Calculated properties

[PBE0-D3(BJ)//ωB97X-D3(BJ)] reactant complex (RC) of the protolysis NbBr5(g) + N2H4(g) → Nb(NH2NH)Br4(g) + HBr(g), singlet state (remark: not checked against measurements): enthalpy at 298 K with respect to the infinitely separated reactants = -114.1 kJ/mol
[r2SCAN-D4//ωB97X-D3(BJ)] post-reactive complex in the gas-phase abstraction reaction of H atoms with HfF4 to give HfF3 and HF, spin doublet (remark: not checked against measurements; strong spin-orbit coupling is left out): enthalpy at 298 K with respect to the infinitely separated reactants = 63.1 kJ/mol
[PBE0-D3(BJ)//ωB97X-D3(BJ)] intermediate structure in the gas-phase conversion of MoCl4 and N2H4 into Mo(NH2)2Cl4 by oxidative addition, total spin 1, having the pre-existing bonds as well as the new ones (remark: not checked against measurements): enthalpy at 298 K with respect to the infinitely separated reactants = -105.2 kJ/mol
[r2SCAN-D4//ωB97X-D3(BJ)] intermediate in the gas-phase exchange of ligands between Ta(CH3O)5 and AlH3 to give TaH(CH3O)4 and AlH2(CH3O), singlet state, old and new bonds both present (remark: not checked against measurements): enthalpy at 298 K with respect to the infinitely separated reactants = -172.9 kJ/mol
[PBE0-D3(BJ)//ωB97X-D3(BJ)] the reactant complex of the gas-phase reaction HfCl4 + Si(OSiH3)3 → HfCl3 + SiCl(OSiH3)3, doublet; second reactant: a molecular model of an E′ centre, which is a threefold Si with an unpaired electron; surface modeled: silica (remark: not checked against measurements; strong spin-orbit coupling is left out): enthalpy at 298 K with respect to the infinitely separated reactants = -53.8 kJ/mol
[PW6B95-D3(BJ)//ωB97X-D3(BJ)] reactant complex of the gas-phase protolysis ZnCl2 + HN(CH3)2 → Zn(N(CH3)2)Cl + HCl, singlet state (remark: not checked against measurements): enthalpy at 298 K with respect to the infinitely separated reactants = -101.5 kJ/mol
[PBE0-D3(BJ)//ωB97X-D3(BJ)] the reactant complex of the gas-phase reaction MoOCl4 + Si(OH)(OSiH3)3 → MoO(OSi(OSiH3)3)Cl3 + HCl, singlet; second reactant: a molecular model of a lone silanol; surface modeled: silica (remark: not checked against measurements): enthalpy at 298 K with respect to the infinitely separated reactants = -66.5 kJ/mol
[r2SCAN-D4//ωB97X-D3(BJ)] reactant complex of the gas-phase oxidative addition Ir(EtCp) + CH3OH → IrH(CH3O)(EtCp), multiplicity = 3 (remark: not checked against measurements; strong spin-orbit coupling is left out): enthalpy at 298 K with respect to the infinitely separated reactants = -102.6 kJ/mol
[ωB97M-V//ωB97X-D3(BJ)] the reactant complex of the gas-phase reaction HfCpCl3 + Si(NH2)3 → HfCpCl2 + SiCl(NH2)3, doublet; second reactant: a molecular model of a K centre, which is a threefold Si with an unpaired electron; surface modeled: silicon nitride (remark: not checked against measurements; strong spin-orbit coupling is left out): enthalpy at 298 K with respect to the infinitely separated reactants = -116.6 kJ/mol
[PBE0-D3(BJ)//ωB97X-D3(BJ)] an intermediate of the gas-phase ligand exchange MoOCl4 + BH3 → MoH(O)Cl3 + BH2Cl, singlet, with both the old and the new bonds (remark: not checked against measurements): enthalpy at 298 K with respect to the infinitely separated reactants = -79.0 kJ/mol
[PBE0-D3(BJ)//ωB97X-D3(BJ)] an intermediate of the gas-phase ligand exchange Nb((CH3)3CN)(N(CH3)2)3 + BH3 → NbH((CH3)3CN)(N(CH3)2)2 + BH2N(CH3)2, singlet, with both the old and the new bonds (remark: not checked against measurements): enthalpy at 298 K with respect to the infinitely separated reactants = -204.5 kJ/mol
[PW6B95-D3(BJ)//ωB97X-D3(BJ)] product complex of the gas-phase silylation Cu(P(CH3)3)Cp + SiH4 → Cu(P(CH3)3)(SiH3) + CpH, singlet state (remark: not checked against measurements): enthalpy at 298 K with respect to the infinitely separated reactants = 40.8 kJ/mol